DFT results

r²SCAN molecular dynamics gives the recoil ejection of Si from the surface of bare (0001) surface of β-Si3N4 in a reconstructed form (single trajectory, Si bonded to 4 N atoms of the slab and 0.61 Å lower than the highest atom, given 19.68 eV of kinetic energy along the outward normal, 1.50 nm² supercell, T = 0 K) a rise of the Si (at 43.07 fs) of 3.54 Å, a rise of the Si (at 53.1 fs) of 4.03 Å, a rise of the Si (at 66.2 fs) of 4.56 Å, a rise of the Si (at 80.64 fs) of 5.02 Å and a rise of the Si (at 100.58 fs) of 5.54 Å.